metal-ferroelectric-metal stack of (001)-oriented P4mm PbTiO3 and Rh(001) electrodes at zero bias, 17 cation planes thick, ending in TiO2, fcc Rh strained to fit the film, abrupt single-domain model; spin-polarized r²SCAN+rVV10 on geometries relaxed without spin (remark: the same calculation in r2SCAN+rVV10 missed its lab check; carriers spilled into the film in r2SCAN+rVV10, so barriers and fields reflect a pinned band edge, not the interface; includes any change in the interface's bonding); change in electron barrier height on polarisation reversal (pointing away from the electrode minus towards it): 1.03 eV
bare Cu(111) surface, C atom (in CH3; bonded to 3 H, and to 3 Cu of the surface) of the adsorbed product of the step SiMe3* → SiMe2* + Me* (earlier: SiMe3(NMe2) dissociates at its bond to NMe2), θ = 1.14 nm⁻²; r²SCAN ΔSCF on r²SCAN+rVV10 geometries (remark: not checked against measurements; the product may have lower forms); C 1s core-level shift vs. C bound to 3 H and Si in gas-phase DMATMS after adding the work function of the adsorbate-free surface: -1.12 eV; initial-state contribution to the C 1s core-level shift relative to C bonded to 3 H and Si in gas-phase SiMe3(NMe2), with the work function of the adsorbate-free surface added: 2.10 eV; C 1s final-state shift relative to C bonded to 3 H and Si in gas-phase DMATMS (vacuum-referenced by adding the adsorbate-free surface's work function): -3.22 eV
amorphous In-Ga-Zn oxide (In:Ga:Zn = 2:1:2), O atom (bonded to 3 In and 1 Ga at 1.94 to 2.49 Å), defect-free, quenched sample 2; LAK on r²SCAN geometries (remark: such values missed their lab check; a learned potential made the glass); ¹⁷O quadrupolar coupling constant C_Q: 2.62 MHz
β-Ga2O3 (space group C2/m, no. 12), P_{O} center, 4i Wyckoff site, 3 Ga neighbours, mean distance 1.87 Å; r²SCAN with HSE06 band edges (remark: a further charge may be stable; this method missed its lab check); q_max (stable charge states): 5 e; lowest charge state that is stable: -1 e
alpha-GaN, W_{Ga} center, μ_tot(q = +2) = 1 μB, μ_tot(q = +1) = 2 μB; DFT (r2SCAN); ΔQ (+2/+1): 1.22 amu^½ Å; largest single-atom relaxation between charge states +2 and +1: 0.08 angstrom
Pt(111)/a-HfO2/Pt(111), model's only Pt atom bonded to eight Pt in the electrode in a stack; PBEsol on r²SCAN geometries (remark: atoms' shifts narrowly missed their lab check; one small model of the interface; the stack has a lower, rebuilt form); Pt 4f binding-energy shift without final-state screening, taking the mean line inside the electrode as zero: -0.36 eV
SiH2F2 on the silicon-terminated PtSi(011) surface, Miller index referred to axes b < a < c; detailed balance with unit sticking on optB88-vdW//rev-vdW-DF2 (remark: the same calculation in rev-vdW-DF2 missed its lab check on binding energies); log10(k_des/s⁻¹) at 200 °C: 12.3; log10(k_des/s⁻¹) at 300 °C: 12.6; log10(k_des/s⁻¹) at 400 °C: 12.9
a single Ru adatom on Ru(0001) under 3% of biaxial compression; r²SCAN+rVV10 (remark: this method missed its lab check on metal adatoms; functionals disagree on its spin); E_ads (vs. isolated atom, negative = bound): -5.052 eV
reaction IrCp(CO)2(g) + 1/6 (CH3)3CNH2(g) → Ir(s) + CpH(g) + 1/6 CH3CCH(g) + 1/6 HCN(g) + 2 CO(g); RPBE//rev-vdW-DF2 (remark: this method missed its lab check, putting depositions too far uphill); E_elec(products) − E_elec(reactants): 2.05 eV; thermodynamic driving force as ΔG of reaction at 200 °C, each gas at 1 bar: 0.34 eV; thermodynamic driving force as ΔG of reaction at 300 °C, each gas at 1 bar: 0.02 eV; thermodynamic driving force as ΔG of reaction at 400 °C, each gas at 1 bar: -0.29 eV
Pca21-phase ZrO2 doped with 3.12% La and 3.12% Y (cation-site basis) and containing 1.56% compensating O vacancies (O-site basis), fully relaxed Zr30LaYO63 supercell, one special quasi-random structure; DFT-LDA (remark: not checked against measurements); mean optical dielectric constant: 5.44
AlMe3 adsorbed on chlorinated α-Al2O3(0001), with 5.1 terminal Cl and 5.1 bridging OH per nm², intact molecule, surface coverage 0.73 nm^-2; rev-vdW-DF2//r²SCAN+rVV10 (remark: not checked against measurements; counts from the monomer, though the vapour can be largely dimers; at best metastable, as a reacted form is lower in r2SCAN+rVV10); adsorption energy, negative when adsorption is favourable: -0.44 eV
3C-SiC (space group F-43m, no. 216), F_{C} center, defects of charge +3, ignoring scattering from mobile carriers; r²SCAN + T-matrix and Boltzmann transport (remark: this method missed its lab check on dopants that give free carriers; the defect's scattering is probably a little low; rough, as a distortion around the defect is nearly unstable); concentration of defects at which the phonon thermal conductivity at 300 K falls by 10%: 3.4e+18 cm⁻³; concentration of defects at which the phonon thermal conductivity at 300 K falls by 50%: 6.8e+19 cm⁻³
O-deficient, Yb-doped monoclinic Hf0.5Zr0.5O2 (P21/c), 18.8% of cation sites holding Yb and 4.69% of O sites empty for charge neutrality, fully relaxed Hf13Zr13Yb6O61 supercell, one special quasi-random structure; r²SCAN+rVV10 (remark: the monoclinic phase is strongly distorted); mean static relative permittivity at constant strain: 17.8; lowest principal clamped static permittivity ε^S: 15.8; median principal value of the static relative permittivity tensor, constant strain: 18.0; ε_max^S (static, largest principal value): 19.7
aqueous reaction between HF and SiF3-H that breaks the Si–H bond, 3 additional explicit water molecules, 1 M etchant, associative mechanism; PBE0-D3(BJ)/SMD//B3LYP-D4 (remark: this method missed its lab check; in ωB97M-V/SMD it lies below a neighboring minimum, so is no barrier from that side); Gibbs free energy of the first transition state (Si-F bond formation and 2 H transfers) relative to the separated reactants at 25 °C: 27.6 kJ mol⁻¹
amorphous SiOCN network in which 11% of the atoms are hydrogen (simulation cell Si40O40N18C10H14), reaction Si-N + H2 → Si-H + H-N of one molecule with one Si-N bond, one representative 1.71 Å bond, attacked Si coordinated by 1 O and 3 N, leaving N by 3 Si at 117° and 135° to that bond; PBE0-D3(BJ) on r²SCAN+rVV10 geometries (remark: the same calculation in r2SCAN+rVV10 missed its lab check on reaction energies; the glass is a bond-switching model; the attacked bond doesn't fully break); ΔE_rxn (vs. free molecule + empty glass, negative = favourable): 1.93 eV
InGaZnO4 in a low-density amorphous state at 5.24 g/cm³, O atom (bonded to 2 Ga and 1 Zn; 3.32 Å from the defect) at an O vacancy (charge +2; the missing O was bonded to 2 In and 1 Zn; nearest metals In at 2.0 Å, In at 2.1 Å, Zn at 2.3 Å, Ga at 3.1 Å and Zn at 3.2 Å); DFT (r2SCAN) (remark: not checked against measurements; a learned potential made the glass; includes a lasting rearrangement of the glass; without the cell's charged background, about 0.2 eV higher per unit of positive charge; with the core hole its sign may differ); O 1s XPS binding energy shift (initial-state approximation) referenced to the mean of all O sites in the defect-free film: 0.26 eV; change in the atom's initial-state O 1s binding energy on introducing the defect: 0.24 eV